* CaCdAsH [P6₃mc, #186], +0.5% uniaxial deformation along [11-20]: MACE-MPA-0 (machine-learned potential) energy relative to the unstrained structure 0.106 meV per atom, uniaxial normal stress (compression negative) 0.336 GPa
* CoPS (cobalt phosphosulfide) [Pmn2₁, #31], -1% uniaxial deformation along [100]: revTPSS energy relative to the unstrained structure 0.965 meV per atom, uniaxial normal stress (compression negative) -2.292 GPa
* KTlI2 [R3m], +4.5% uniaxial strain along [11-20], other dimensions held: r²SCAN energy relative to the unstrained structure 4.796 meV per atom, uniaxial normal stress (compression negative) 0.742 GPa
* NaHf₂N₃ [P-3m1, #164], biaxially strained by +0.5% in the (0001) plane: PET-MAD-S 1.6 (machine-learned potential) energy relative to the unstrained structure 0.893 meV per atom, direction-averaged in-plane stress σip (positive for tension) 2.345 GPa
* tungstenite (tungsten disulfide) [P6₃/mmc, #194], biaxially strained by +2% in the (0001) plane: rev-vdW-DF2 energy relative to the unstrained structure 12.28 meV per atom, direction-averaged in-plane stress σip (positive for tension) 5.447 GPa
* 8H-zinc sulfide [P6₃mc, #186], biaxially strained by +1.6% in the (11-20) plane: GGA-PBEsol energy relative to the unstrained structure 4.253 meV per atom, direction-averaged in-plane stress σip (positive for tension) 2.209 GPa
* RbScO2 [P63/mmc], +1% uniaxial strain along [1-100]: GGA-PBEsol energy relative to the unstrained structure 0.864 meV per atom, uniaxial normal stress (compression negative) 1.925 GPa
* Hf₂N₂S [Immm, #71], -2.4% uniaxial deformation along [010]: LDA energy relative to the unstrained structure 7.366 meV per atom, uniaxial normal stress (compression negative) -6.042 GPa
* rutile germanium dioxide [P4₂/mnm, #136], +1.6% uniaxial deformation along [110]: GGA-PBEsol energy relative to the unstrained structure 2.814 meV per atom, uniaxial normal stress (compression negative) 6.178 GPa
* WZ indium phosphide, biaxially strained by -1.5% in the (10-10) plane: r²SCAN energy relative to the unstrained structure 4.819 meV per atom, direction-averaged in-plane stress σip (positive for tension) -2.017 GPa
* AgZn2InSe4 [I-42m], -1.5% biaxial strain in the (001) plane: r²SCAN energy relative to the unstrained structure 2.087 meV per atom, direction-averaged in-plane stress σip (positive for tension) -0.898 GPa
* Ba₂BiNbO₆ [R-3, #148], under biaxial strain of +2% in the (0001) plane, other dimensions fixed: GGA-PBEsol energy relative to the unstrained structure 11.78 meV per atom, direction-averaged in-plane stress σip (positive for tension) 5.779 GPa
* Mg3Zn2O5 [C2/m], +1.5% biaxial strain in the (010) plane, other dimensions held: r²SCAN energy relative to the unstrained structure 5.538 meV per atom, direction-averaged in-plane stress σip (positive for tension) 6.049 GPa
* Ba₄SeTe₃ [Pmmm, #47], biaxially strained by -1.6% in the (001) plane: GGA-PBEsol energy relative to the unstrained structure 4.184 meV per atom, direction-averaged in-plane stress σip (positive for tension) -1.068 GPa
* rhombohedral KNbO3 [R3m], +1.5% uniaxial strain along [1-100], other dimensions held: PET-OMAD-S+D3(BJ) (machine-learned potential) energy relative to the unstrained structure 2.012 meV per atom, uniaxial normal stress (compression negative) 3.359 GPa
* B2 AuMg [Pm-3m], +0.75% biaxial strain in the (001) plane: EAM (force field) energy relative to the unstrained structure -0.366 meV per atom, direction-averaged in-plane stress σip (positive for tension) -0.402 GPa
* InGa₂N₃ [I-4m2, #119], +3% strain along [001], no Poisson relaxation: MACE-MPA-0 (machine-learned potential) energy relative to the unstrained structure 7.199 meV per atom, uniaxial normal stress (compression negative) 5.853 GPa
* In3Al2P5 [I-4m2], +2% biaxial strain in the (001) plane, other dimensions held: GGA-PBEsol energy relative to the unstrained structure 9.253 meV per atom, direction-averaged in-plane stress σip (positive for tension) 3.051 GPa
* BeO (beryllium oxide) [F-43m, #216], biaxially strained by +1.5% in the (001) plane: PET-OMat-S (machine-learned potential) energy relative to the unstrained structure 3.384 meV per atom, direction-averaged in-plane stress σip (positive for tension) 5.061 GPa
* CsAuF₆ (cesium hexafluoroaurate) [R-3m, #166], biaxially strained by +0.5% in the (0001) plane: PET-MAD-S 1.6 (machine-learned potential) energy relative to the unstrained structure 0.103 meV per atom, direction-averaged in-plane stress σip (positive for tension) 0.179 GPa
* Ga₂AlBP₄ [R3m, #160], biaxially strained by -1.5% in the (11-20) plane: GGA-PBEsol energy relative to the unstrained structure 5.415 meV per atom, direction-averaged in-plane stress σip (positive for tension) -3.251 GPa
* Mg₃ZnO₄ [P4/nmm, #129], biaxially strained by -2.25% in the (001) plane: PET-OMAD-S (machine-learned potential) energy relative to the unstrained structure 10.15 meV per atom, direction-averaged in-plane stress σip (positive for tension) -8.040 GPa
* Cd₃ZnO₄ [Pm, #6], +1.8% shear deformation between [001] and [010]: GGA-PBEsol energy relative to the unstrained structure 0.276 meV per atom, σ_shear 0.333 GPa
* MnGaSi [I4/mmm], +2% biaxial strain in the (001) plane, other dimensions held: SevenNet-0 (machine-learned potential) energy relative to the unstrained structure 10.54 meV per atom, direction-averaged in-plane stress σip (positive for tension) 5.614 GPa
* Cs₂SeI₄ [I4/mmm, #139], biaxially strained by -1.2% in the (001) plane: GGA-PBEsol energy relative to the unstrained structure 0.594 meV per atom, direction-averaged in-plane stress σip (positive for tension) -0.167 GPa
* Ga₂Al₃As₃Sb₂ [Imm2, #44], biaxially strained by +3% in the (001) plane: MACE-MPA-0+D3(BJ) (machine-learned potential) energy relative to the unstrained structure 9.289 meV per atom, direction-averaged in-plane stress σip (positive for tension) 1.954 GPa
* Ba₃CaTe₄ [Cmmm, #65], biaxially strained by +1% in the (001) plane: PET-MAD-S 1.6+D3(BJ) (machine-learned potential) energy relative to the unstrained structure 1.667 meV per atom, direction-averaged in-plane stress σip (positive for tension) 0.638 GPa
* antiperovskite Sr3SnO [Pm-3m], -1.2% biaxial strain in the (001) plane: r2SCAN+SOC energy relative to the unstrained structure 2.765 meV per atom, direction-averaged in-plane stress σip (positive for tension) -1.397 GPa
* hexagonal zinc telluride [P6₃mc, #186], biaxially strained by +0.75% in the (10-10) plane: r²SCAN energy relative to the unstrained structure 0.956 meV per atom, direction-averaged in-plane stress σip (positive for tension) 0.709 GPa
* Ag3AlGa2O6 [C2/m], +2% uniaxial strain along [001], other dimensions held: CHGNet 0.3.0 (machine-learned potential) energy relative to the unstrained structure 4.628 meV per atom, uniaxial normal stress (compression negative) 5.705 GPa
* Si [C2/m], +1% uniaxial strain along [100]: r²SCAN energy relative to the unstrained structure 0.843 meV per atom, uniaxial normal stress (compression negative) 1.299 GPa
* RbTaF6 [Fm-3m], +2% uniaxial strain along [001]: PET-OMat-S (machine-learned potential) energy relative to the unstrained structure 1.023 meV per atom, uniaxial normal stress (compression negative) 0.579 GPa